First-principles data

[PBE0-D3(BJ) on r2SCAN+rVV10 geometries] amorphous-phase As₂Se₃, reaction Se-Se + HCl → Se-Cl + H-Se of one molecule with one Se-Se bond, at one 2.35 Å bond picked for a low transition state and for a low product, with the attacked Se bonded to 1 Se and 1 As, and the leaving Se to 1 Se and 1 As at an angle of 92° to the bond (remark: the same calculation in r2SCAN+rVV10 missed its lab check on reaction energies; a learned potential made the glass): reaction energy (from the free gas and the empty glass, negative if favourable) = 0.21 eV
[rev-vdW-DF2] bond-breaking step H₂O₂* → OOH* + hydrogen adatom on molybdenum (110) with a preadsorbed N(CH₃)₂ density of 4.5 nm⁻², supercell area of 1.12 nm² (remark: not checked against measurements): reaction energy (each species adsorbed separately) = -0.25 eV
[optB88-vdW//rev-vdW-DF2] reaction Hf(CH3)2Cp2* → Hf(cyclo[CCHCHCHCH])(CH3)2(Cp)* + H* on Si-terminated HfSi(210) (axes b < c < a) (remark: this method puts whole depositions too far uphill; an adsorbate's ring lies on the surface, and has nearly left its metal): reaction energy (each species adsorbed separately) = -0.30 eV
[optB88-vdW//rev-vdW-DF2] reaction Rh(MeCp)(chd)* → Rh(cyclo[CH2CHCHCHCHCH])(MeCp)* + H* on Rh(100), chd: 1,3-cyclohexadiene (remark: this method puts whole depositions too far uphill; an adsorbed state has a lower form, perhaps behind a barrier; a bond is so stretched that an adsorbate may be little more than its pieces): reaction energy (each species adsorbed separately) = -2.95 eV
[optB88-vdW//rev-vdW-DF2] the reaction NH3* → NH2* + H* on Ru(0001) precovered with 1.3 hfac per nm², 1.59 nm² cell, hfac: hexafluoroacetylacetonate (remark: not checked against measurements): reaction energy (each species adsorbed separately) = 0.29 eV
[PBE0-D3(BJ) on r2SCAN+rVV10 geometries] non-crystalline silicon oxycarbide containing 9 atom % C but no H (simulation cell Si₄₂C₁₀O₆₄), reaction Si-O + HBr → Si-Br + H-O of one molecule with one Si-O bond, one representative site, d(Si–O) = 1.67 Å, ∠Si–O–Si = 131°, attacked Si bound to 3 O + 1 C, leaving O to 2 Si (remark: the same calculation in r2SCAN+rVV10 missed its lab check on reaction energies; the glass is a bond-switching model): reaction energy (from the free gas and the empty glass, negative if favourable) = 0.69 eV
[optB88-vdW//rev-vdW-DF2] the reaction Al(C2H5)(acac)* → Al(acac)* + C2H5* on Al/Cu-terminated η2-CuAl(001) (axes b < c < a), acac: acetylacetonate (remark: this method puts whole depositions too far uphill): reaction energy (each species adsorbed separately) = 0.47 eV
[RPBE//rev-vdW-DF2] cyclo[CCCH₂CH₂CCH(O)CH₂CH₂]_ad + O_ad → cyclo[CCCH₂CH₂CH(O)CCH₂CH]_ad + OH_ad on the (100) surface of Ir (remark: not checked against measurements): reaction energy (each species adsorbed separately) = -0.20 eV
[r2SCAN+rVV10] α-cristobalite SiO₂(101) with single silanols (one OH per surface Si) at 4.9 per nm², reaction O-Sb(OEt)2* + O → O-Sb(OEt)(OCHMe)* + OH (hydrogen abstraction by a radical; following O-H* + Sb(OEt)3 → O-Sb(OEt)2* + EtOH; the grafted Sb is bonded to one O of the surface), 1.63 nm² supercell (remark: not checked against measurements): reaction energy (from the separated reactants to the separated products) = -0.55 eV
[r2SCAN+rVV10//rev-vdW-DF2] MoOI₄(a) → MoI₄(a) + O(a) on the Si-terminated (110) face of Mo₅Si₃ (remark: this method puts whole depositions too far uphill): reaction energy (each species adsorbed separately) = -0.28 eV
[RPBE//rev-vdW-DF2] reaction SiCH3* → CH3* + Si* on Si-terminated NiSi2(111) precovered with 5.2 CH3 per nm², supercell area of 1.15 nm² (remark: not checked against measurements): reaction energy (each species adsorbed separately) = 0.01 eV
[r2SCAN on r2SCAN+rVV10 geometries] amorphous-phase LaAlO₃, reaction Al-O + H2 → Al-H + H-O of one molecule with one Al-O bond, lowest obtained in a survey of bonds of the same type (remark: the same calculation in r2SCAN+rVV10 missed its lab check on reaction energies; a learned potential made the glass; the search is unsure in glasses with a metal; the attacked bond doesn't fully break): reaction energy (from the free gas and the empty glass, negative if favourable) = 0.08 eV